Computed values

Calculations on V2YLaO8 [I-4m2] with PW91 yield an alloy formation enthalpy from the I41/amd parent compounds YVO4 and LaVO4 of 15.29 meV/atom.